Simulation summary

the aqueous cleavage of the Si-N bond of Si(OH)3-N(SiH3)2 (a cluster model of silicon nitride) by HF with acetic acid (3 further explicit waters, etchant at 1 mol/L, its parts already together, associative path) was studied in ωB97M-V/C-PCM//B3LYP-D4 (remark: this method missed its lab check), where its relative free energy of the product complex (PC) at 25 °C, with the sum of the isolated reactants set to zero equals -19.9 kJ/mol.
Within PBE0-D3(BJ)/SMD//B3LYP-D4, the aqueous cleavage of the Ga-O bond of Ga(OH)2(H2O)-OSn(OH)3 (a cluster model of an oxide of In, Ga, Zn or Sn, such as IGZO or ITO) by oxalic acid (3 additional explicit waters, etchant concentration 1 mol/L, via initial coordination of the entering group to the metal) (remark: this method missed its lab check; includes the metal's uptake of water; the metal may hold too few waters; forms with a further bridge, which can be much lower, were left out) is found to have a relative free energy of the product complex (PC) at 25 °C, with the sum of the isolated reactants set to zero of -89.2 kJ/mol.
Within LC-ωPBE-D3(BJ)/SMD//B3LYP-D4, HF$_2$⁻ attack on a SiF$_3$-OSiH$_3$ cluster representing SiO$_2$ with Si–O bond rupture in aqueous medium (associative pathway, 3 additional explicit waters, etchant concentration 1 mol/L) (remark: this method missed its lab check) is found to have a relative free energy of the product complex (PC) at 25 °C, with the sum of the isolated reactants set to zero of -37.7 kJ/mol.
the aqueous cleavage of the Si-N bond of SiH(NH2)2-NHSiH3 (a cluster model of hydrogen-rich nitride or polysilazane) by OH⁻ (3 further explicit waters, etchant at 1 mol/L, associative path) was studied in LC-ωPBE-D3(BJ)/SMD//B3LYP-D4 (remark: this method missed its lab check), where its relative free energy of the product complex (PC) at 25 °C, with the sum of the isolated reactants set to zero equals -21.8 kJ/mol.
the aqueous cleavage of the Mo-O bond of MoO2(OH)-OMoO2OH (a cluster model of MoO3) by HCl (3 further explicit waters, etchant at 1 mol/L, its parts already together, a path on which the metal first binds the new group) was studied in LC-ωPBE-D3(BJ)/SMD//B3LYP-D4 (remark: this method missed its lab check; includes the metal's uptake of water; the metal may hold too few waters; forms with a further bridge, which can be much lower, were left out), where its relative free energy of the product complex (PC) at 25 °C, with the sum of the isolated reactants set to zero equals 12.5 kJ/mol.
Within DLPNO-CCSD(T)/CBS//B3LYP-D4 plus ωB97M-V/SMD solvation, Si–O bond breaking mediated by two HF in the SiO$_2$ model compound Si(OH)$_2$F-OSiH$_3$ in water (3 more waters included explicitly, 1 mol dm⁻³ etchant with its components already associated, proceeds associatively) (remark: this method missed its lab check) is found to have a relative free energy of the product complex (PC) at 25 °C, with the sum of the isolated reactants set to zero of 7.1 kJ/mol.
Within r²SCAN-D4/SMD//B3LYP-D4, the cleavage of the Si–O bond in the Hf silicate model cluster Si(OH)$_3$-OHf(OH)$_3$ by aqueous HF (associative pathway, 3 additional explicit waters, etchant concentration 1 mol/L) (remark: this method missed its lab check; includes the metal's uptake of water; the metal may hold too few waters; forms with a further bridge, which can be much lower, were left out) is found to have a relative free energy of the product complex (PC) at 25 °C, with the sum of the isolated reactants set to zero of -38.3 kJ/mol.
P-O acid hydrolysis of PH(O)(OCH$_2$CH$_3$)-OCH$_2$CH$_3$ by H$_3$O⁺(aq) (associative pathway, 3 additional explicit waters, etchant concentration 1 mol/L) was studied in r²SCAN-D4/SMD//B3LYP-D4 (remark: this method missed its lab check; a structure keeps a stray imaginary mode; probably too high, as the hydronium must stay beside the bond), where its relative free energy of the product complex (PC) at 25 °C, with the sum of the isolated reactants set to zero equals 9.5 kJ/mol.
Within PBE0-D3(BJ)/SMD//B3LYP-D4, the aqueous cleavage of the B-O bond of B(OH)2-OB(OH)2 (a cluster model of B2O3) by acid hydrolysis with H3O⁺ (3 further explicit waters, etchant at 1 mol/L, associative path) (remark: this method missed its lab check; probably too high, as the hydronium must stay beside the bond) is found to have a relative free energy of the product complex (PC) at 25 °C, with the sum of the isolated reactants set to zero of 23.0 kJ/mol.
Within LC-ωPBE-D3(BJ)/SMD//B3LYP-D4, the aqueous cleavage of the Si-Si bond of SiH3-SiH3 (a cluster model of silicon) by water (helped by NH3) (associative pathway, 3 additional explicit waters, etchant concentration 1 mol/L) (remark: this method missed its lab check) is found to have a relative free energy of the product complex (PC) at 25 °C, with the sum of the isolated reactants set to zero of -44.8 kJ/mol.
HF$_2$⁻ attack on a Zr(OH)$_2$F-OZr(OH)$_3$ cluster representing ZrO$_2$ with Zr–O bond rupture in aqueous medium (3 additional explicit waters, etchant concentration 1 mol/L, via initial coordination of the entering group to the metal) was studied in ωB97M-V/SMD//B3LYP-D4 (remark: this method missed its lab check; includes the metal's uptake of water; the metal may hold too few waters; forms with a further bridge, which can be much lower, were left out), where its relative free energy of the product complex (PC) at 25 °C, with the sum of the isolated reactants set to zero equals -145.5 kJ/mol.
H$_3$PO$_4$-mediated Si–N bond cleavage in the Si(NHSiH$_3$)F$_2$-NHSiH$_3$ cluster model of SiN_x in water (associative pathway, 3 additional explicit waters, etchant concentration 1 mol/L) was studied in ωB97M-V/C-PCM//B3LYP-D4 (remark: this method missed its lab check), where its relative free energy of the product complex (PC) at 25 °C, with the sum of the isolated reactants set to zero equals -36.6 kJ/mol.